Computed values

Formula & Symmetry & Theory & Bulk modulus B0 [GPa] \\
\hline
TiSn4O10 & P-1 & r2SCAN+rVV10 & 218 \\